Simulation summary

Crystal  Space group  System  Theory  Remark  Result
AuCu3Sn4  C2/m  (010) surface, 8.4 Å film  GGA-PBEsol  -  mean distance to the closest neighbouring atom 2.584 angstrom; geometric slab thickness excluding atomic radii 6.307 angstrom; shortest interatomic contact 2.502 angstrom
wurtzite BP  P63mc  neutral Cu interstitial, 36-atom cell, B-rich  LDA  -  ΔEf 4.57 eV
(110)-oriented TaNbW3 surface  I4mm  6.8 Å film  GGA-PBEsol  -  average DOS within approximately ±0.2 eV of the Fermi level 1.060 states/eV per atom
(100)-oriented In2GaP2As surface  Imm2  6.2 Å film  HSE06@PBE  -  theoretical bandgap energy 1.25 eV
Ru2CuAl  Pmn21  -  GGA-PBE  -  average DOS within approximately ±0.2 eV of the Fermi level 0.922 states/eV per atom
Hf3ZrO8  P-42m  -  MS2  -  ΔEf -3.67 eV per atom
scheelite-type PbWO4  I41/a  (001) surface, 11.9 Å film  GGA-PBE  -  electron affinity χ 3.98 eV
TiPtSe4  P-3m1  rhodium atom occupying a platinum lattice site, 1 in 6  PBE+D3(BJ)  doubtful: the average over energy may be far from the value at the Fermi level itself, and can even change the other way  average DOS within approximately ±0.4 eV of the Fermi level 0.358 states/eV per atom
Ag3Ir  Pm-3m  -  PET-OMat-S (machine-learned potential)  -  mean atomic volume 16.7 Å3/atom
(001)-oriented baddeleyite-type TaNO surface  -  7.6 Å film  HSEsol  -  electron affinity χ 4.85 eV
PbGeCSi  R3m  -  GGA-PBEsol  -  ΔEf 0.59 eV per atom
Ga2TeSe  Cm  neutral vacancy on the tellurium sublattice (site 2 of 3), 36-atom cell, from the pure elements  PBE+D3(BJ)  -  ΔEf 2.28 eV